First-principles data

α-cristobalite SiO2(101) with 4.9 single silanols per nm², surface O atom (bonded to Si, and to Mg of the adsorbate; 0.3 Å below the adsorbate-free surface's top heavy atom) beside the adsorbed product of the step O-Mg(EtCp)* + O3 → O-Mg(EtCpO3)* (earlier: Mg(EtCp)2 binds at O-H and loses EtCp as EtCpH), coverage 0.61 per nm² by r2SCAN on r2SCAN+rVV10 geometries (remark: the product may have lower forms) -> ground-state Bader charge of O -1.59 e, QTAIM charge of O in the presence of the core hole, including the hole's charge -0.87 e
hydroxyl-covered monoclinic HfO$_{2}$(001) with a bridging OH density of 7.6 × 10¹⁴ cm⁻², N atom (in C3H8HfN; bonded to 2 C and Hf) of the adsorbed product of the step O-H* + (O)2Hf(NEtMe)2* → (O)3Hf(NEtMe)* + HNEtMe (earlier: Hf(NEtMe)4 binds at O-H and loses NEtMe as HNEtMe, then the grafted group loses NEtMe as HNEtMe to another O-H), areal coverage of 0.95 per square nanometer by PBEsol ΔSCF on r2SCAN+rVV10 geometries (remark: not checked against measurements; the product may have lower forms) -> N 1s BE shift with respect to N attached to 2 C and one Hf in gas-phase tetrakis(ethylmethylamino)hafnium -0.07 eV